Simulation summary

Hf2Se3S, sheet, uniaxial Δa/a_0 = +0.8%, with a the shortest lattice vector / PBE / ionisation energy 5.71 eV
PtZrSe4, sheet / PBEsol / ionisation energy 4.99 eV